Calculated properties

crystal & case & theory & remark & result \\
\hline
interstitial O in amorphous In-Ga-Zn oxide (In:Ga:Zn = 2:3:1) & mean over sites & HSE06 hybrid DFT & a learned potential made the glass; not checked against measurements; it may sooner change its charge at some sites; a lower hop is often missed & lowest single-hop barrier (charge -2, the spare oxide ion moves on) 0.85 eV \\
interstitial H in amorphous In-Y-O with an In/Y atomic ratio of 5/1 & mean over 3 sites with 2 In around the hydroxyl's O & HSE06 hybrid DFT & a learned potential made the glass; not checked against measurements & minimum single-hop proton migration barrier to another O, q = +1 0.80 eV \\
amorphous Ga$_2$O$_3$ containing an O_i defect & per-site values, averaged & r2SCAN meta-GGA & a learned potential made the glass; not checked against measurements; a lower hop is often missed & lowest single-hop barrier (charge -2, the spare oxide ion moves on) 0.93 eV \\
H at an interstitial site in amorphous In-W-Zn oxide (In:W:Zn = 3:1:2 at. ratio) & per-site values, averaged & HISS & a learned potential made the glass; not checked against measurements; in r2SCAN it would probably ionise first at some sites & minimum single-hop migration barrier of H among metal sites, q = -1 0.96 eV \\
interstitial Cl in amorphous In-Ga-O with an In/Ga atomic ratio of 1/5 & mean over 3 sites with 2 Ga around the defect's anion & HSE06 hybrid DFT & a learned potential made the glass; not checked against measurements; a lower hop is often missed; one hop doesn't show how mobile it is & minimum E$_a$ for a single Cl hop (q = -1) 1.56 eV \\
an O vacancy holding one H in amorphous In2O3 (in cells of 150 atoms) & mean over sites & HSE06 (relaxed in HSE06) & a learned potential made the glass; not checked against measurements; only 5 of 12 sites gave a value; in r2SCAN it would probably ionise first at some sites & minimum one-step migration barrier of H from a metal cation to a lattice oxygen, giving OH, in the +1 charge state 1.10 eV \\
interstitial H in amorphous In-Nb-O with an In/Nb atomic ratio of 5/1 & per-site values, averaged & r2SCAN meta-GGA & a learned potential made the glass; not checked against measurements & minimum single-hop proton migration barrier to another O, q = +1 0.66 eV \\
H at an interstitial site in amorphous In-Ga-Sn oxide (In:Ga:Sn = 4:1:1 at. ratio) & per-site values, averaged & HSE06 (relaxed in HSE06) & a learned potential made the glass; not checked against measurements & minimum single-hop proton migration barrier to another O, q = +1 0.82 eV \\
F on O's site in amorphous In-Zn oxide (In:Zn = 2:1) & mean over sites & DD-PBE0 & a learned potential made the glass; not checked against measurements; a lower hop is often missed; one hop doesn't show how mobile it is; the sites that gave a value needn't be typical & minimum E$_a$ for a single F hop (q = +1) 1.27 eV \\
interstitial molecular O$_2$ in amorphous gallium zinc oxide (Ga:Zn = 1:1) & mean over sites beside voids & HSE06 hybrid DFT & a learned potential made the glass; not checked against measurements; it may sooner change its charge at most sites; a lower hop is often missed; one hop doesn't show how mobile it is & lowest single-hop migration barrier of O$_2$ in charge state 0 1.27 eV \\
an O vacancy in amorphous In-La oxide (In:La = 5:1) & mean over sites & r2SCAN meta-GGA & a learned potential made the glass; not checked against measurements & minimum activation energy for a single vacancy jump, charge state +2 0.40 eV \\